Task: estimate the DFT (PBE) result for a nanosheet of TaS$_2$ (+1% in-plane biaxial strain).
Answer: average distance from each atom to its closest neighbor 2.491 angstrom, vertical distance between the top and bottom atoms 3.107 angstrom, shortest Ta–neighbor distance in the first coordination shell 2.491 angstrom and maximum first-shell bond length around tantalum 2.491 angstrom

Q: What does DFT (PBE) give for a nanosheet of TiSnSe$_4$ (+1% in-plane biaxial strain)?
A: The average distance from each atom to its closest neighbor is 2.623 angstrom, the vertical distance between the top and bottom atoms is 3.123 angstrom, the shortest Sn–neighbor distance in the first coordination shell is 2.724 angstrom and the maximum first-shell bond length around tin is 2.784 angstrom.

Q: What does DFT (PBE) give for rhombohedral ordered In$_{0.5}$Al$_{0.5}$Sb$_{0.75}$As$_{0.25}$ [R3m, #160] (lattice fixed to that of Ga$_2$Al$_2$Sb$_3$As)?
A: The average distance from each atom to its closest neighbor is 2.594 angstrom and the ⟨d⟩ from the In site to its 4 NNs is 2.695 angstrom.

Task: estimate the DFT (PBEsol) result for rhombohedral ScY$_2$Al$_2$N$_5$ [R3m, #160] (lattice fixed to that of ScIn$_2$Al$_2$N$_5$).
Answer: average distance from each atom to its closest neighbor 1.974 angstrom and ⟨d⟩ from the Y site to its 4 NNs 2.150 angstrom

Task: estimate the DFT (PBE) result for a nanosheet of NbWS$_2$Se$_2$ (-1.6% in-plane biaxial strain).
Answer: average distance from each atom to its closest neighbor 2.465 angstrom, vertical distance between the top and bottom atoms 3.302 angstrom, shortest Se–neighbor distance in the first coordination shell 2.549 angstrom and maximum first-shell bond length around selenium 2.600 angstrom

Q: What does DFT (PBE) give for Mn2PBr [R-3m] (on the lattice of Mn2PCl)?
A: The average distance from each atom to its closest neighbor is 2.507 angstrom and the ⟨d⟩ from the Br site to its 6 NNs is 2.921 angstrom.

Q: What does DFT (PBEsol) give for orthorhombic RuNbO$_4$ [Cmmm, #65] (remark: doubtful)?
A: The average distance from each atom to its closest neighbor is 1.997 angstrom and the ⟨d⟩ from the Ru site to its 6 NNs is 1.997 angstrom.

Task: estimate the DFT (PBE) result for L10 TiGa [P4/mmm] (+2.4% uniaxial strain along [001], other dimensions held).
Answer: average distance from each atom to its closest neighbor 2.815 angstrom, shortest Ti–neighbor distance in the first coordination shell 2.815 angstrom and maximum first-shell bond length around titanium 2.846 angstrom

Task: estimate the DFT (PBEsol) result for rhombohedral Co$_2$AgCu [R3m, #160] (ε$_{biax}$ = +2% in the (0001) plane, all other strains zero).
Answer: average distance from each atom to its closest neighbor 2.490 angstrom, shortest Cu–neighbor distance in the first coordination shell 2.539 angstrom and maximum first-shell bond length around copper 2.747 angstrom

Task: estimate the DFT (PBEsol) result for tetragonal Na$_3$Cl$_2$Br [I4/mmm, #139] (ε$_{biax}$ = +3% in the (110) plane, all other strains zero).
Answer: average distance from each atom to its closest neighbor 2.838 angstrom, shortest Br–neighbor distance in the first coordination shell 2.859 angstrom and maximum first-shell bond length around bromine 3.018 angstrom

Task: estimate the DFT (PBE) result for monoclinic Co$_6$HfZr$_2$Si$_6$ [C2/m, #12] (ε$_{biax}$ = +3% in the (100) plane, all other strains zero).
Answer: average distance from each atom to its closest neighbor 2.413 angstrom, shortest Co–neighbor distance in the first coordination shell 2.270 angstrom and maximum first-shell bond length around cobalt 2.285 angstrom

Q: What does DFT (PBE) give for monoclinic Mn$_2$Fe$_3$Ni$_5$ [P2/m, #10] (ε$_{biax}$ = +3% in the (001) plane, all other strains zero)?
A: The average distance from each atom to its closest neighbor is 2.538 angstrom, the shortest Ni–neighbor distance in the first coordination shell is 2.518 angstrom and the maximum first-shell bond length around nickel is 2.676 angstrom.

Task: estimate the r2SCAN meta-GGA result for CsH2PO4 [P21/m] (-4.5% uniaxial strain along [001], other dimensions held).
Answer: average distance from each atom to its closest neighbor 1.455 angstrom, shortest P–neighbor distance in the first coordination shell 1.501 angstrom and maximum first-shell bond length around phosphorus 1.577 angstrom

Task: estimate the DFT (PBEsol) result for AgHF2 [R-3m] (on the lattice of NaHF2).
Answer: average distance from each atom to its closest neighbor 1.419 angstrom and ⟨d⟩ from the Ag site to its 6 NNs 2.320 angstrom

Task: estimate the DFT (PBEsol) result for cubic RbAlO$_2$ [Fd-3m, #227] (lattice fixed to that of CsAlO$_2$).
Answer: average distance from each atom to its closest neighbor 2.160 angstrom and ⟨d⟩ from the Rb site to its 20 NNs 3.426 angstrom

Task: estimate the DFT (PBEsol) result for a nanosheet of CoBrCl.
Answer: average distance from each atom to its closest neighbor 2.430 angstrom, vertical distance between the top and bottom atoms 2.991 angstrom, cell parameter a 3.529 angstrom, b-axis lattice constant 6.065 angstrom and ⟨d⟩ from the Co site to its 4 NNs 2.424 angstrom

Q: What does r2SCAN meta-GGA give for orthorhombic LaNbO$_4$ [Cmmm, #65] (lattice fixed to that of YNbO$_4$)?
A: The average distance from each atom to its closest neighbor is 1.991 angstrom and the ⟨d⟩ from the La site to its 6 NNs is 2.283 angstrom.

Q: What does DFT (PBE) give for trigonal Ba$_2$SrTi$_3$O$_9$ [P-3m1, #164] (-3% axial strain along [11-20] at fixed cross-section)?
A: The average distance from each atom to its closest neighbor is 2.132 angstrom, the shortest O–neighbor distance in the first coordination shell is 1.966 angstrom and the maximum first-shell bond length around oxygen is 2.010 angstrom.

Task: estimate the DFT (PBE) result for trigonal Sn$_5$Si$_7$ [P3m1, #156] (ε$_{biax}$ = +1.6% in the (10-10) plane, all other strains zero).
Answer: average distance from each atom to its closest neighbor 2.528 angstrom, shortest Sn–neighbor distance in the first coordination shell 2.610 angstrom and maximum first-shell bond length around tin 2.915 angstrom

Q: What does DFT (PBEsol) give for hexagonal ZrRuP [P-62m, #189] (lattice fixed to that of TiRuP)?
A: The average distance from each atom to its closest neighbor is 2.445 angstrom and the ⟨d⟩ from the Zr site to its 15 NNs is 2.869 angstrom.

Q: What does DFT (PBEsol) give for rhombohedral Pb$_5$As [R32, #155] (lattice fixed to that of Pb$_5$Sb)?
A: The average distance from each atom to its closest neighbor is 3.419 angstrom and the ⟨d⟩ from the As site to its 12 NNs is 3.447 angstrom.

Task: estimate the DFT (PBEsol) result for In3Al2As5 [I-4m2] (on the lattice of In3Al2P5).
Answer: average distance from each atom to its closest neighbor 2.458 angstrom and ⟨d⟩ from the As site to its 4 NNs 2.475 angstrom

Task: estimate the r2SCAN+D3(BJ) result for trigonal ordered In$_{0.25}$Ga$_{0.75}$Te$_{0.375}$Se$_{0.625}$ [P3m1, #156] (under +2.4% shear between [1-100] and [0001]).
Answer: average distance from each atom to its closest neighbor 2.531 angstrom, shortest In–neighbor distance in the first coordination shell 2.624 angstrom and maximum first-shell bond length around indium 2.781 angstrom

Q: What does DFT (PBEsol) give for rhombohedral ordered In$_{0.5}$Ga$_{0.5}$P$_{0.5}$Sb$_{0.5}$ [R3m, #160] (lattice fixed to that of InGaAsSb)?
A: The average distance from each atom to its closest neighbor is 2.518 angstrom and the ⟨d⟩ from the P site to its 4 NNs is 2.568 angstrom.